Calculated properties

- solid Rh(C6H10)(C5H5) (C6H10 has SMILES C=C(C)C(=C)C), molecular solid, space group: P21/c, formula units per primitive cell: 4, packing: hypothetical, from the Co analog: r²SCAN-D4//rev-vdW-DF2 (remark: the same calculation in rev-vdW-DF2 missed its lab check on differences between like compounds) static sublimation energy without vibrational contributions 85.1 kJ/mol, ΔH_sub(298 K) estimated as ΔE_static − 2RT 80.2 kJ/mol, DFT-D4 dispersion term in the electronic sublimation energy 54.1 kJ/mol
- Al(acac)3 crystal, molecular crystal, sp. gr. P21/c, Z(primitive) = 4: rev-vdW-DF2 (remark: this method missed its lab check on differences between like compounds; this functional's sublimation energies depend on the pseudopotentials) static sublimation energy without vibrational contributions 140.7 kJ/mol, ΔH_subl at T = 298 K 135.7 kJ/mol, intermolecular cohesive energy (molecules fixed in their crystal conformation) 149.4 kJ/mol, ΔE_intra (crystal conformation → relaxed gas-phase conformation) -8.6 kJ/mol
- sublimation 1/2 Zr2(C6H15NSi)2(NMe2)4(s) → ZrC10H27N3Si(g) (C6H15NSi has SMILES CC(C)(C)[Si](C)(C)[N-2]), molecular crystal, sp. gr. P21/c, Z(primitive) = 2: r²SCAN-D4//rev-vdW-DF2 (remark: the same calculation in rev-vdW-DF2 missed its lab check on differences between like compounds) static sublimation energy without vibrational contributions 303.0 kJ/mol, ΔH_subl at T = 298 K 299.0 kJ/mol
- the sublimation Fe2(C4H14NSi2)4(s) → Fe2(C4H14NSi2)4(g) (C4H14NSi2 has SMILES C[SiH](C)[N-][SiH](C)C), molecular crystal, space group P-1, 1 formula unit per primitive cell: r²SCAN+rVV10//rev-vdW-DF2 (remark: the same calculation in rev-vdW-DF2 missed its lab check on differences between like compounds; the crystal's bond lengths may be wrong, to judge by measurements) static sublimation energy without vibrational contributions 166.6 kJ/mol, ΔH_sub(298 K) estimated as ΔE_static − 2RT 161.6 kJ/mol
- solid Ru(C5Me5)(C11H11) (C11H11 has SMILES Cc1ccc(C)[c-]2cccc12), molecular crystal, sp. gr. P21/c, Z(primitive) = 4: r²SCAN+rVV10//rev-vdW-DF2 (remark: the same calculation in rev-vdW-DF2 missed its lab check on differences between like compounds) static sublimation energy without vibrational contributions 128.2 kJ/mol, ΔH_sub(298 K) estimated as ΔE_static − 2RT 123.2 kJ/mol
- the sublimation In2(OtBu)6(s) → In2(OtBu)6(g), molecular crystal, space group P-1, 1 formula unit per primitive cell, an ordered model of a disordered crystal: rev-vdW-DF2 (remark: this method missed its lab check on differences between like compounds; this functional's sublimation energies depend on the pseudopotentials) static sublimation energy without vibrational contributions 147.3 kJ/mol, ΔH_subl at T = 298 K 143.8 kJ/mol, intermolecular cohesive energy (molecules fixed in their crystal conformation) 160.0 kJ/mol, ΔE_intra (crystal conformation → relaxed gas-phase conformation) -12.7 kJ/mol
- solid Al(C3H9As)Cl3 (C3H9As has SMILES C[As](C)C), molecular solid, space group: P21/m, formula units per primitive cell: 2, packing: hypothetical, from the Ga analog: rev-vdW-DF2 (remark: this method missed its lab check on differences between like compounds; this functional's sublimation energies depend on the pseudopotentials) static sublimation energy without vibrational contributions 107.1 kJ/mol, ΔH_subl at T = 298 K 101.8 kJ/mol, intermolecular cohesive energy (molecules fixed in their crystal conformation) 121.1 kJ/mol, ΔE_intra (crystal conformation → relaxed gas-phase conformation) -13.9 kJ/mol
- solid W(C6H9)(C5H5)(CO)2 (C6H9 has SMILES C1=CCCC[CH-]1), molecular crystal, space group P21/c, 4 formula units per primitive cell, hypothetical packing copied from the Cr analogue: r²SCAN-D4//rev-vdW-DF2 (remark: the same calculation in rev-vdW-DF2 missed its lab check on differences between like compounds) static sublimation energy without vibrational contributions 103.8 kJ/mol, ΔH_sub(298 K) estimated as ΔE_static − 2RT 98.8 kJ/mol, DFT-D4 dispersion term in the electronic sublimation energy 60.9 kJ/mol